Calculations on a Te–B defect pair (Te_{Si}–B_{Si}) in silicon-I (charge 0, Cs but nearly C3v symmetry, local vibrational mode: the 2nd highest of 2) with DFT-r2SCAN (remark: a nearby empty level may soften the modes too much) yield a mode frequency (harmonic) of 637 1/cm, a harmonic vibrational frequency (64-site supercell, single k-point) of 620 1/cm, a harmonic vibrational frequency with the defect's ¹¹B replaced by ¹⁰B of 662 1/cm and a harmonic wavenumber for ²⁸Si → ³⁰Si substitution at a site 2.08 Å from the B atom of the defect of 635 1/cm.
With HSE06 at r2SCAN's lattice, we obtain for a Mg–C defect pair (Mg_{Si}–C_{Si}) in quartz (silica) (space group P3_221, trigonal) (charge -2, C1 symmetry, local vibrational mode: the 3rd highest of 4, in a phonon gap) (remark: its lab check passed, but had no case like this) a mode frequency (harmonic) of 956 1/cm.